| formula | symmetry | case | theory | remark | result |
|---|---|---|---|---|---|
| gaseous CoF | - | name: cobalt monofluoride | binary-encounter-Bethe (BEB) theory on G0W0 levels//ωB97X-D3(BJ) | not checked against measurements; a ground state's spin is unsure; spin-contaminated | total electron ionization cross section at 70 eV 5.36 Å²; total electron ionization cross section at 100 eV 5.65 Å²; total electron ionization cross section at 200 eV 5.28 Å²; total electron ionization cross section at 500 eV 3.66 Å²; total electron ionization cross section at 1000 eV 2.39 Å² |
| O-doped cubic BN (F-43m) with 6.25% of the N sites substituted (5.3×10²¹ cm⁻³) | - | neutral dopants on a regular lattice, r2SCAN cell of the dopant-free crystal, SOC off | LAK on r2SCAN geometries | not checked against measurements | no. of mobile electrons per dopant atom 1 |
| a single Na adatom on Au(111) | - | - | RPBE | the same calculation in r2SCAN+rVV10 missed its lab check on metal adatoms | E_b of the adatom relative to the free atom (negative = bound) -2.008 eV |
| Si dangling bond back-bonded to three O atoms near the Si(001)/SiO₂ interface, model 2 | - | 2.6 Å into the amorphous SiO2 from interface 1, total charge 0, reaction: Si• + H2O → Si-OH + H | r2SCAN+rVV10 | one path at one site in one model; the bonds that change differ from those named; not checked against measurements | energy of the transition state with respect to the neutral dangling bond plus free H₂O -0.05 eV |
| anatase (titanium dioxide) | - | substitutional Mg impurity at the Ti site, overall spin moment 1 μB when the defect charge is +1, 0 μB when it is 0 | r2SCAN | the same atoms are lower as another defect; such values missed their lab check | accepting-mode phonon energy ħΩ for charge state +1, along the +1/0 configuration coordinate 34 meV; structural relaxation energy of the q = 0 state from the atomic positions of the q = +1 state 1.24 eV; S_HR in charge state 0, from the geometry of charge state +1 25; accepting-mode phonon energy ħΩ for charge state 0, along the +1/0 configuration coordinate 43 meV; PL FWHM (0 K, electron capture, initial charge +1) 0.61 eV |
| wurtzite aluminum nitride | P6₃mc, hexagonal | complex of a substitutional S impurity at the N site and a substitutional Zn impurity at the Al site, charge +1, spin 1/2, about Cs symmetry, nucleus: Al with 4 N at 1.89 to 1.91 Å, 1.91 Å from the atom with the most spin | r2SCAN on HSE06 geometries | - | ²⁷Al quadrupolar coupling constant 3.04 MHz; spin-up minus spin-down electron count in the atom's Voronoi cell -0.004 electrons |
| Ni2Al3 | P-3m1 | Pd migration by the vacancy mechanism, on Ni's site, paired with a vacancy of Ni | optB86b-vdW on r2SCAN geometries | not checked against measurements | E_b(solute–vacancy), with E_b > 0 for attraction 0.04 eV |
| In2O3 (Ia-3) with B on 6.25% of the In sites (1.9×10²¹ cm⁻³) | - | periodic array of neutral dopants, site beside 6 O, at the undoped r2SCAN lattice, site symmetry 1, no spin-orbit coupling | HSE06 on r2SCAN geometries | this method missed its lab check; another form is close in energy, and other methods may prefer it; other states lie between the host-like edges | calculated dopant-induced band-gap change ΔE_g between host-derived band edges 0.031 eV |
| Si(100)-(2×1), with one H on each dimer atom | - | Cl atom (in Cl4HMo; bonded to Mo; 2.3 Å above the adsorbate-free surface's top heavy atom; one of 3 alike) of reacted MoOCl4 (split into Cl4Mo (on H) and O (on Si)), coverage 0.85 per nm² | r2SCAN ΔSCF on r2SCAN+rVV10 geometries | not checked against measurements; other products may be lower | Cl 2p3/2 BE shift (reference: Cl attached to Mo in MoOCl₄ vapor) -2.02 eV; initial-state contribution to the Cl 2p3/2 core-level shift relative to Cl bonded to Mo in gas-phase MoOCl₄ -0.68 eV; Cl 2p3/2 core-level shift minus its initial-state part, relative to Cl bonded to Mo in gas-phase MoOCl₄ -1.34 eV |
| adsorbate-free Ir(111) surface | - | ordered monolayer of the phosphonic acid C6H2F5O3P (R-PO(OH)2 → RPO3H* + ½ H2, R = pentafluorophenyl) | rev-vdW-DF2 | not checked against measurements; a thicker slab probably binds a little more strongly; a small difference, which magnifies errors | reaction energy per additional molecule as coverage goes from 2.62 to 3.14 nm⁻² (negative if favourable) -2.1 eV; reaction energy per additional molecule as coverage goes from 3.14 to 3.93 nm⁻² (negative if favourable) -2.0 eV |
| reaction Ru(CO)₅* → Ru(CO)₄* + CO* on Al-terminated RuAl(100) precovered with 3.1 CH₃CH(CH₂)CH₃ per nm² | - | in-plane cell area 1.61 nm² | harmonic transition-state theory on optB88-vdW//rev-vdW-DF2 | the same calculation in rev-vdW-DF2 missed its lab check on clean surfaces' barriers; may be too fast, as any rise to the separated fragments isn't counted | lg(k_fwd/s⁻¹) at 200 °C 5.0; lg(k_fwd/s⁻¹) at 300 °C 6.5; lg(k_fwd/s⁻¹) at 400 °C 7.6; log10 γ (reaction probability per gas-phase collision with the surface, no blocking by the layer, 300 °C) 0.0 |
| clean (0001) surface of β-Si₃N₄ | - | C atom (bonded to 3 H and C; 2.0 Å above the adsorbate-free surface's top heavy atom; one of 7 alike) of intact adsorbed Ti(OiPr)4, adsorbate coverage of 0.67 per nm² | r2SCAN ΔSCF on r2SCAN+rVV10 geometries | its lab check passed, but had no case like this; the surface is metastable, as it has a lower form | C 1s core ionization energy (relative to the vacuum level of the surface with no adsorbate, calibrated using one experimental peak) 290.52 eV |
| Al₂S₂Se monolayer, α-In₂Se₃ structure, sulfur-aluminum-sulfur-aluminum-selenium from the bottom | - | opposite-polarity state, independently optimized lattice, zero at the polar form with the fourfold cation beneath | PBEsol | not checked against measurements | relative energy with respect to the polar structure 56.87 meV per 5-atom cell |
| clean GaP(001)-2×4 reconstruction with mixed dimers | - | reaction H2O(g) → OH* + H* (dissociative adsorption; OH goes to the Ga atom and H to the P atom) at the two atoms of one dimer (bare Ga and bare P), in-plane supercell area of 2.36 nm² | rev-vdW-DF2//r2SCAN+rVV10 | r2SCAN+rVV10 missed its lab check on barriers | transition-state energy above the adsorbed reactants 0.67 eV; TS energy relative to isolated reactants 0.20 eV; backward energy barrier 0.88 eV |
| wurtzite gallium nitride | - | substitutional Pt impurity at the Ga site, charge -1, spin 1, about C3v symmetry, nucleus: N with 4 Ga at 1.93 to 1.96 Å, 4.96 Å from the atom with the most spin, mean of 6 alike | PBEsol on HSE06 geometries | - | isotropic ¹⁴N hfcc 2.60 MHz; nitrogen-14 anisotropic hyperfine parameter (A∥ − a)/2 0.33 MHz; e²Qq/h (¹⁴N) -0.12 MHz; spin-up minus spin-down electron count in the atom's Voronoi cell 0.013 electrons |
| amorphous SiO₂ with 4.1 OH/nm² | - | band of the C-C stretch of CH3 bonded to C (mixed with the N-C stretch of CH2 bonded to C and N; rock of CH3 bonded to C; the lower in wavenumber of 2 such; one mode per cell) at the reacting site before the step O-H* + O-Hf(NEtMe)3* → (O)2Hf(NEtMe)2* + HNEtMe (earlier: Hf(NEtMe)4 binds at O-H and loses NEtMe as HNEtMe), in-plane cell area of 1.5 nm² | PBEsol | not checked against measurements; one small patch, and a learned potential made the glass; rough, from few k-points | I_IR per cell (in-plane, x + y) 16 km/mol |
| Ni | Fm-3m | in tension along [211], other stresses relaxed | RPBE | - | true tensile stress σ at ε = 1% 2.33 GPa; true tensile stress σ at ε = 2.5% 5.58 GPa; true tensile stress σ at ε = 5% 10.3 GPa; true tensile stress σ at ε = 7.5% 14.0 GPa |
| diamond (carbon) | - | substitutional Ag dopant, defect charge +1, total spin 1, approximate point group C3v | PBEsol on HSE06 geometries | - | summed spin population Σρ(Ag) 0.32 electrons; summed spin population Σρ(C) 1.69 electrons |
| Mo(N(CH₃)₂)4(gas) + 6 SiH₂I₂(gas) → MoSi₂(solid) + 4 SiHI₃(gas) + 4 CH₃NCH₂(gas) + 6 H₂(gas) | - | - | ωB97M-V with measured sublimation enthalpies and rev-vdW-DF2's formation energy of the solid | this method missed its lab check | change in enthalpy on reaction, ΔH, at 298 K 0.22 eV |
| gas-phase reaction Hf(CH3)2Cp2 + Si(CH3)(OSiH3)3 → Hf(CH3)3Cp + Si(OSiH3)3(cyclo[CHCHCHCHCH]) | - | second reactant: a molecular model of a methyl; surface modeled: a low-k organosilicate | r2SCAN-D4//ωB97X-D3(BJ) | not checked against measurements | reaction enthalpy ΔH_r (298 K) 174.4 kJ mol⁻¹ |
| Si-C bond-breaking step in the aqueous etch of Si(OH)₂F-CH₃ (low-k organosilicate glass cluster model) by two HF | - | 3 extra explicit H2O, [preassociated etchant] = 1 M, associative mechanism | PBE0-D3(BJ)/SMD//B3LYP-D4 | this method missed its lab check | Gibbs free energy of the reactant complex relative to the separated reactants at 25 °C 14.9 kJ mol⁻¹; free energy of the Si–F bond-forming transition state TS1 relative to the isolated reactants at 25 °C 59.2 kJ mol⁻¹; ΔG of the first intermediate (adduct) vs. separated reactants at 25 °C 41.1 kJ mol⁻¹; free energy of the second transition state (Si-F bond formation with 2 hydrogen transfers) with respect to the isolated reactants at 25 °C 103.9 kJ mol⁻¹; ΔG of the second intermediate vs. separated reactants (adduct, 25 °C) 42.4 kJ mol⁻¹; TS3 Gibbs energy relative to the separated reactants at 25 °C (Si-C breaks, H transfers) 144.5 kJ mol⁻¹ |
| initially bare ZrN(100), after replacing 2.4 N per nm² by 3 Cl each | - | 0.84 nm² cell | r2SCAN+rVV10 | - | mean Bader charge per added chlorine atom bonded to 4 Zr -0.78 e; average Cl–Zr bond length of added Cl bonded to 4 Zr 2.839 Å |
| trigonal Pd₂Al₃ | P3̄m1, trigonal | free-standing 0.97 nm diameter [0001] nanowire, 24 atoms/cell, cell formula Al₁₄Pd₁₀, 300 K, I ∥ wire axis | PBEsol + non-self-consistent spin-orbit coupling on rescaled r2SCAN geometries | not checked against measurements | ballistic conductance 5.93 G₀; ballistic Landauer conductance per cross-sectional area G/A 0.625 ×10¹⁵ S/m²; ratio of ballistic conductance per cross-sectional area to that of the bulk 1.39; ratio of electrical conductivity to that of the bulk for a common constant relaxation time 0.847 |
| SiH₃Cl adsorbed on the Si-terminated (112) surface of tetragonal WSi₂ precovered with Si at 9.6 nm⁻² | - | in-plane cell area 1.24 nm² | optB88-vdW//rev-vdW-DF2 | the same calculation in rev-vdW-DF2 missed its lab check on clean surfaces | adsorption energy, with more negative values meaning stronger binding -0.64 eV; ΔE_ads relative to the clean surface (positive = weaker adsorption) -0.25 eV |
| amorphous In-Ga-Zn oxide (In:Ga:Zn = 2:1:3) | - | O atom (bonded to 2 Ga and 1 Zn; 3.08 Å from the defect) at interstitial H (charge -1; as a hydroxyl; nearest metals Zn at 2.3 Å, Zn at 2.4 Å, Ga at 2.7 Å, Zn at 2.9 Å and Ga at 3.0 Å) | HSE06 on r2SCAN geometries | such values missed their lab check; a learned potential made the glass; it may ionize in a larger cell; metals trap two of the electrons, and in HSE06 such forms are almost never as stable as charge +1 | oxygen-17 quadrupolar coupling C_Q 5.63 MHz |
| cubic InAl₃P₄ | P4̄3m, cubic | substitutional Ge impurity at the Al site, alloy with an ordered atomic arrangement | DD-RSH-CAM | a lower state may be missing; a charge may not be stable; this method missed its lab check | trap level E_t − E_v (0/-1) 2.54 eV; trap depth E_c − E_t (0/-1) 0.01 eV |
| Sr-doped, O-deficient tetragonal Hf₀.₂₅Zr₀.₇₅O₂ (P42/nmc) with Sr on 3.12% of cation sites and compensating vacancies on 1.56% of O sites | - | fully relaxed, single Zr₂₄Hf₇SrO₆₃ SQS | r2SCAN+rVV10 | - | average bond distance of O to its bonded neighbors 2.152 Å |
| Si₂N₂O layer on Si(001) | - | Si dangling bond (backed by three Si, a centre of the Pb family) with N in place of the Si near the interface, distance from interface 1 into the Si: 0.9 Å | HISS | one site in one model; a metastable level in HSE06; the defect moves or rebonds away from this site; a nearby site is lower; a lower state of another sort isn't counted; the same calculation in HSE06 missed its lab check | energy of the +2/+1 charge transition level above the valence-band maximum of silicon 1.16 eV |
| isolated Cu adatom at the B-type step (triangular microfacet) on Pd(111) | - | - | PBEsol | the program warned about an electronic state | minimum Pd distance at the step's foot 2.43 Å; atoms-in-molecules (Bader) charge at the step foot 0.22 e; absolute Hirshfeld spin magnetic moment at the base of the step 0.00 μB |
| reaction Hf(N(CH3)2)2(NH3)(Cp)* → Hf(N(CH3)2)2(Cp)* + NH3* on Hf/N-terminated HfN(100) | - | - | RPBE//rev-vdW-DF2 | this method puts whole depositions too far uphill | ΔE_r (each adsorbed species calculated separately) -1.20 eV |
| amorphous Al₂O₃ on the (001) surface of bixbyite In₂O₃ | - | O atom (bonded to 3 Al at 1.73 to 1.90 Å; 2.2 Å from the defect's centre; 2.4 Å into the amorphous Al2O3 from the interface) at an O vacancy (charge 0; 1.9 Å into the amorphous Al2O3 from the interface) in a stack | HSE06 ΔSCF | atoms' shifts narrowly missed their lab check; one small model of the interface; includes this model's interface dipole | core-level O 1s binding-energy shift (relative to the mean line inside the bixbyite In2O3 without the defect) 0.75 eV |
| bixbyite indium oxide | - | complex of a substitutional Mg impurity at the In site and a substitutional Ti impurity at the In site, charge +1, spin 1/2, on the In site with 6 O at a mean 2.18 Å and the In site with 6 O at a mean 2.19 Å, about C1 symmetry, nucleus: O with 1 Ti at 1.93 Å and 3 In at 2.32 to 2.48 Å, 2.25 Å from the atom with the most spin | r2SCAN on HSE06 geometries | a lower, rearranged state exists | ¹⁷O quadrupole coupling constant -3.95 MHz; spin-up minus spin-down electron count in the atom's Voronoi cell 0.318 electrons |